DFT results

Crystal & Theory & Work of separation (WoS) [J/m^2] & Shortest film–substrate distance [angstrom] & Interfacial dipole shift [eV] \\
\hline
MgAl$_{2}$C$_{2}$ (0001) (P$\bar{3}$m1) on Al$_{4}$C$_{3}$ (0001) (R$\bar{3}$m) & r2SCAN+rVV10 & 2.88 & 2.13 & 0.294 \\